Simulation summary

r²SCAN gives ScIn2S4 in Imma a lattice constant a of 7.646 Å, a lattice constant b of 7.736 Å and a lattice constant c of 11.04 Å.
r2SCAN+D3(BJ) predicts that As3Se2 in R-3m has a lattice constant a of 3.662 Å and a lattice constant c of 28.80 Å.
r²SCAN predicts that Ta substituting for V in VWSn in I4/mmm (1 in 10) has a lattice constant a of 3.192 Å, a lattice constant c of 21.37 Å, a mean distance from the doped site to its 13 nearest neighbours of 2.937 Å and a change in volume per atom of 1.140 %.
r2SCAN+D3(BJ) gives an arsenic atom occupying a sulfur lattice site (site 1 of 3) in Hf2S3Se in P3m1 (1 in 12) a lattice constant a of 3.658 Å, a lattice constant c of 11.75 Å, a mean distance from the doped site to its 3 nearest neighbours of 2.658 Å and a change in volume per atom of -0.882 %.
r2SCAN+D3(BJ) predicts that an indium atom occupying a molybdenum lattice site (site 4 of 4) in Mo4S7Te in P3m1 (1 in 12) has a lattice constant a of 3.214 Å, a lattice constant c of 25.48 Å, a mean distance from the doped site to its 6 nearest neighbours of 2.823 Å and a change in volume per atom of 1.592 %.
PBEsol gives Pu substituting for U in USbS in P4/nmm (1 in 8) a lattice constant a of 4.003 Å, a lattice constant c of 8.228 Å, a mean distance from the doped site to its 5 nearest neighbours of 2.854 Å and a change in volume per atom of 0.438 %.
PBEsol gives Y3Pd8Au in Cm a lattice constant a of 9.176 Å, a lattice constant b of 15.90 Å and a lattice constant c of 9.235 Å.
r²SCAN gives S substituting for P in SrRh2P2 in I4/mmm (1 in 10) a lattice constant a of 3.941 Å, a lattice constant c of 12.11 Å, a mean distance from the doped site to its 4 nearest neighbours of 2.878 Å and a change in volume per atom of 1.998 %.
PBEsol predicts that a germanium atom occupying a silicon lattice site in UFe2CSi in Cmcm (25% Ge) has a lattice constant a of 3.678 Å, a lattice constant b of 10.62 Å, a lattice constant c of 6.461 Å, a mean distance from the doped site to its 6 nearest neighbours of 2.350 Å and a change in volume per atom of 1.028 %.
r²SCAN predicts that Sc5Fe in P-1 has a lattice constant a of 3.247 Å, a lattice constant b of 5.806 Å, a lattice constant c of 7.730 Å, a density of 3.592 g/cm³, a mean distance to the nearest neighbour of 2.759 Å and a mean distance from Fe to its 8 nearest neighbours of 2.698 Å.
r²SCAN predicts that W substituting for Hf in Ca2HfIr3 in P63/mmc (16.7% W) has a lattice constant a of 5.692 Å, a lattice constant c of 8.126 Å, a mean distance from the doped site to its 6 nearest neighbours of 2.589 Å and a change in volume per atom of -0.982 %.
r²SCAN gives Ni substituting for Al in CuAlTe2 in I-42d (25% Ni) a lattice constant a of 5.956 Å, a lattice constant c of 11.96 Å, a mean distance from the doped site to its 4 nearest neighbours of 2.497 Å and a change in volume per atom of -3.220 %.